Calculated properties

According to r2SCAN+U, MoFeSr₃O₇ in No. 107 has a calculated least direct gap of 1.06 eV.
According to HSE06, BeZnO₂ in No. 33 (temperature: 300) has a lattice thermal conductivity in its best direction at 300 K by the Boltzmann equation in HSE06 of 23.92 W/(m K), a mean lattice thermal conductivity with one isotope of each element at 300 K by the Boltzmann equation in HSE06 of 23.77 W/(m K), a share of the heat-carrying phonons' scattering that is by four-phonon collisions at 300 K by the Boltzmann equation in HSE06 of 3.0 %, a free path beyond which half of the heat is carried at 300 K by the Boltzmann equation in HSE06 of 214.8 nm, a lattice thermal conductivity along a at 300 K by the Boltzmann equation in HSE06 of 20.38 W/(m K) and a lattice thermal conductivity along b at 300 K by the Boltzmann equation in HSE06 of 23.79 W/(m K).